DFT results

[MACE-MPA-0 (machine-learned potential)] monoclinic SrZrAs₂O₈ [C2/m, no. 12]: formation energy per atom = -2.32 eV atom⁻¹
[DFT-PBEsol] orthorhombic SrCaMgP₂ [Cmc2₁, no. 36]: formation energy per atom = -1.10 eV atom⁻¹